HSE03 predicts that pyrochlore Lu2Mn2O7 has a maximum local spin moment of 2.672 μ_B.

PBE+U predicts that monoclinic F6LiMgMn (C2/c) has a maximum local spin moment of 3.820 μ_B.

PBE+U predicts that rhombohedral Co3Cr4CuO12 (R3) has a maximum local spin moment of 2.850 μ_B.

DFT (LDA) gives cubic Al2Mo (Fm-3m) (remark: doubtful) a maximum local spin moment of 0.274 μ_B.

DFT-PBEsol predicts that double perovskite CrFeLa2O6 (R-3) has a maximum local spin moment of 3.758 μ_B.

DFT (r2SCAN) gives orthorhombic CdF7Li2V (Imma) a maximum local spin moment of 1.850 μ_B.

DFT-PBEsol gives Sr3FeIrO6 (R-3c) a maximum local spin moment of 3.779 μ_B.

DFT-PBEsol predicts that WMoZn12 (R-3m) (-4.5% biaxial strain in the (0001) plane, other dimensions held) has a maximum local spin moment of 0.000 μ_B.